First-principles data

reaction Hf(NH3)(Cp)* → Hf(NH2)(Cp)* + H* on Hf/N-terminated HfN(100); harmonic transition-state theory on rev-vdW-DF2 (remark: this method missed its lab check on barriers; the barrier may be too low, as DFT didn't follow the whole path); log10(k$_{1}$/s⁻¹), forward step, T = 200 °C 10.7; log10(k$_{1}$/s⁻¹), forward step, T = 300 °C 10.9; log10(k$_{1}$/s⁻¹), forward step, T = 400 °C 11.1; log10 k$_{b}$ (s⁻¹ per site, unit coverages) at 300 °C -6.1
C$_{2}$H$_{6}$(ads) → C$_{2}$H$_{5}$(ads) + H(ads) on Al/Cu-terminated η2-CuAl(001) in the b < c < a axis setting; harmonic transition-state theory on r2SCAN+rVV10//rev-vdW-DF2 (remark: the same calculation in rev-vdW-DF2 missed its lab check on barriers); log10(k$_{1}$/s⁻¹), forward step, T = 200 °C -1.9; log10(k$_{1}$/s⁻¹), forward step, T = 300 °C 0.4; log10(k$_{1}$/s⁻¹), forward step, T = 400 °C 2.0; log10 k$_{b}$ (s⁻¹ per site, unit coverages) at 300 °C 1.0; log10 of the reactive sticking coefficient at 300 °C -11.4
reaction Rh(MeCp)(chd)* → Rh(chd)* + (MeCp)* on Rh(211) precovered with 7.3 CO per nm², 1.78 nm² cell, chd: 1,3-cyclohexadiene; harmonic transition-state theory on RPBE//rev-vdW-DF2 (remark: may be too fast, as any rise to the separated fragments isn't counted; the reactant is unbound in this method, so this means little); log10(k$_{1}$/s⁻¹), forward step, T = 200 °C -3.2; log10(k$_{1}$/s⁻¹), forward step, T = 300 °C -0.5; log10(k$_{1}$/s⁻¹), forward step, T = 400 °C 1.5
elementary step *HI → *H + *I on the Si/Ti-terminated (0001) surface of Ti$_{5}$Si$_{3}$; harmonic transition-state theory on optB88-vdW//rev-vdW-DF2 (remark: the same calculation in rev-vdW-DF2 missed its lab check on barriers; the program warned about an electronic state; the saddle is mainly another motion than the bond's breaking); log10(k$_{1}$/s⁻¹), forward step, T = 200 °C 12.2; log10(k$_{1}$/s⁻¹), forward step, T = 300 °C 12.3; log10(k$_{1}$/s⁻¹), forward step, T = 400 °C 12.3; log10 k$_{b}$ (s⁻¹ per site, unit coverages) at 300 °C -16.9; log10 of the reactive sticking coefficient at 300 °C 0.0
decomposition of *CH$_{3}$OH to *CH$_{3}$ and *OH on C$_{2}$H$_{5}$-modified Ru(0001) (C$_{2}$H$_{5}$ coverage 5.9 nm⁻²), supercell area of 1.02 nm²; harmonic transition-state theory on rev-vdW-DF2 (remark: this method missed its lab check on clean surfaces' barriers; the program warned about an electronic state; a lower path, on which other bonds change too, may exist); log10(k$_{1}$/s⁻¹), forward step, T = 200 °C -10.7; log10(k$_{1}$/s⁻¹), forward step, T = 300 °C -6.7; log10(k$_{1}$/s⁻¹), forward step, T = 400 °C -3.9; log10 k$_{b}$ (s⁻¹ per site, unit coverages) at 300 °C -6.8; decadic logarithm of the reactive sticking coefficient at 300 °C in the absence of blocking by the layer -19.7
reaction Ti(CH3)Cl3* → Ti(CH3)Cl2* + Cl* on Al-terminated γ-TiAl(110) precovered with 6.6 C2H5 per nm², supercell area of 1.37 nm²; harmonic transition-state theory on RPBE//rev-vdW-DF2 (remark: the surface itself rearranges; an adsorbed state may be short-lived; the barrier may be far too high, as the path may not begin at the reactant's lowest pose; the layer rearranges into a higher form than its reference, and a lower one may exist; may include a further rebuilding of the surface; the barrier may be far too high, as the top wasn't joined to the reactant; no saddle, as the path falls straight to the products; may be too fast, as any rise to the separated fragments isn't counted; the reactant is unbound in this method, so this means little); log10(k$_{1}$/s⁻¹), forward step, T = 200 °C -29.2; log10(k$_{1}$/s⁻¹), forward step, T = 300 °C -22.5; log10(k$_{1}$/s⁻¹), forward step, T = 400 °C -17.9
CHCHCH(ads) → C$_{2}$H$_{2}$(ads) + CH(ads) on mixed-terminated (Co/Si) CoSi$_{2}$(110); harmonic transition-state theory on RPBE//rev-vdW-DF2 (remark: the barrier may be too low, as DFT didn't follow the whole path; a much lower path may exist); log10(k$_{1}$/s⁻¹), forward step, T = 200 °C -9.2; log10(k$_{1}$/s⁻¹), forward step, T = 300 °C -5.2; log10(k$_{1}$/s⁻¹), forward step, T = 400 °C -2.4; log10 k$_{b}$ (s⁻¹ per site, unit coverages) at 300 °C 0.8
reaction Al(iPr-amd)(CH3)2* → Al(iPr-amd)(CH3)* + CH3* on Co(0001), iPr-amd: N,N'-diisopropylacetamidinate; harmonic transition-state theory on RPBE//rev-vdW-DF2 (remark: no saddle, as the path falls straight to the products; the reactant is unbound in this method, so this means little); log10(k$_{1}$/s⁻¹), forward step, T = 200 °C -8.9; log10(k$_{1}$/s⁻¹), forward step, T = 300 °C -5.8; log10(k$_{1}$/s⁻¹), forward step, T = 400 °C -3.6
the reaction Ir(EtCp)(cod)* → Ir(cyclo[CCH2CH2CHCHCH2CH2CH])(EtCp)* + H* on Ir(211) precovered with 7.7 CO per nm², 1.82 nm² cell, cod: 1,5-cyclooctadiene; harmonic transition-state theory on RPBE//rev-vdW-DF2 (remark: the barrier may be too high, as the path starts above the reactants' lowest state; may be too fast, as any rise to the separated fragments isn't counted; the reactant is unbound in this method, so this means little); log10(k$_{1}$/s⁻¹), forward step, T = 200 °C -17.1; log10(k$_{1}$/s⁻¹), forward step, T = 300 °C -11.9; log10(k$_{1}$/s⁻¹), forward step, T = 400 °C -8.3
the reaction AlHCl2* → AlCl2* + H* on Al/Ru-terminated RuAl(110); harmonic transition-state theory on rev-vdW-DF2 (remark: this method missed its lab check on barriers); log10(k$_{1}$/s⁻¹), forward step, T = 200 °C 12.6; log10(k$_{1}$/s⁻¹), forward step, T = 300 °C 12.7; log10(k$_{1}$/s⁻¹), forward step, T = 400 °C 12.9; log10 of the reactive sticking coefficient at 300 °C 0.0
reaction Ni(acac)2* → Ni(acac)* + acac* on Al-terminated NiAl(100), acac: acetylacetonate; harmonic transition-state theory on rev-vdW-DF2 (remark: this method missed its lab check on barriers); log10(k$_{1}$/s⁻¹), forward step, T = 200 °C 9.2; log10(k$_{1}$/s⁻¹), forward step, T = 300 °C 9.9; log10(k$_{1}$/s⁻¹), forward step, T = 400 °C 10.3; log10 k$_{b}$ (s⁻¹ per site, unit coverages) at 300 °C 2.9; log10 of the reactive sticking coefficient at 300 °C 0.0
reaction Mo(CH2CHCH2)Cp(CO)2* + H* → MoCp(CO)2* + CH3CHCH2* on Mo(111); harmonic transition-state theory on rev-vdW-DF2 (remark: this method missed its lab check on barriers; the saddle is only one stage's, and another may be higher; the barrier may be far too high, as the path may not begin at the reactant's lowest pose; DFT didn't follow the whole path); log10 of the forward rate constant in site⁻¹ s⁻¹ at 200 °C and unit coverages -2.0; log10 of the forward rate constant in site⁻¹ s⁻¹ at 300 °C and unit coverages 0.7; log10 of the forward rate constant in site⁻¹ s⁻¹ at 400 °C and unit coverages 2.6; log10 k$_{b}$ (s⁻¹ per site, unit coverages) at 300 °C -2.2